We ran r²SCAN on titanite-type CaGe2O5 in C2/c (+1% biaxial strain in the (001) plane) and found that its unit-cell parameter a is 6.624 angstrom, its cell parameter along the b axis is 8.875 angstrom, its c is 6.877 angstrom, its density ρ is 4.767 g/cm^3, its average nearest-neighbor distance ⟨dNN⟩ is 1.841 angstrom and its minimum distance from Ca to its nearest neighbors is 2.300 angstrom. Experimentally, unstrained CaGe2O5 (phase not stated) has a density of 4.86 g/cm³.
When In4GaAs3Sb2 in R3m (at 6 GPa) is calculated with r²SCAN, the unit-cell parameter a is 4.249 angstrom, the c is 52.45 angstrom, the density ρ is 6.059 g/cm^3, the average nearest-neighbor distance ⟨dNN⟩ is 2.573 angstrom, the minimum distance from As to its nearest neighbors is 2.528 angstrom and the maximum distance from As to its first-shell neighbors is 2.589 angstrom.
We ran r²SCAN on rhombohedral Ga3InAs2Sb2 in #160 and found that its unit-cell parameter a is 4.248 angstrom, its c is 41.89 angstrom, its density ρ is 5.459 g/cm^3, its average nearest-neighbor distance ⟨dNN⟩ is 2.551 angstrom, its minimum distance from As to its nearest neighbors is 2.453 angstrom and its maximum distance from As to its first-shell neighbors is 2.557 angstrom.
We ran r²SCAN on Sr4S3Se in P4/mmm (at 0.5 GPa) and found that its unit-cell parameter a is 4.303 angstrom, its c is 12.16 angstrom, its density ρ is 3.877 g/cm^3, its average nearest-neighbor distance ⟨dNN⟩ is 3.011 angstrom and its average Sr-site bond length (6 nearest neighbors) is 3.042 angstrom.